At the HSE06 level, the Sn_Si defect in amorphous Si2N2O (site-averaged) (remark: this method missed its lab check in oxides; a learned potential made the glass; only 1 of 6 sites gave a value) shows a +1 → 0 charge transition level above the valence band top, atoms fixed in the relaxed structure of charge state +1 of 1.96 eV, an unrelaxed charge transition level, energy below E_CBM, +1 → 0 in the +1 geometry of 2.75 eV, a 0 → +1 charge transition level above the valence band top, atoms fixed in the relaxed structure of charge state 0 of -0.85 eV and an unrelaxed charge transition level, energy below E_CBM, 0 → +1 in the 0 geometry of 5.56 eV.